{"formula": "Mg6TiO8 (magnesium titanium oxide)", "sg": "Fm-3m", "case": "-1.5% uniaxial strain along [001]", "xc": "DFT (r2SCAN)", "atomic volume [A^3/atom]": 9.9}
{"formula": "intermetallic TiIr2Au", "sg": "P4/mmm", "xc": "WC", "atomic volume [A^3/atom]": 14.9}
{"formula": "intermetallic ScPd2Au", "sg": "P4/mmm", "xc": "PET-OMat-S (machine-learned potential)", "atomic volume [A^3/atom]": 16.6}
{"formula": "GaB4P4Sb", "sg": "Imm2", "xc": "DFT (r2SCAN)", "atomic volume [A^3/atom]": 14.4}